Computed values

Task: estimate the harmonic transition-state theory on rev-vdW-DF2 result for CHC(O)CC(C)O* + O* → CC(O)CC(C)O* + OH* on Mo(321) (remark: this method missed its lab check on barriers).
Answer: log10 k_fwd (s⁻¹ per site, unit coverages) at 200 °C -2.9, log10 k_fwd (s⁻¹ per site, unit coverages) at 300 °C -0.1, log10 k_fwd (s⁻¹ per site, unit coverages) at 400 °C 1.9 and common logarithm of the rate constant of the back reaction in s⁻¹ per site, at 300 °C and unit coverages 6.8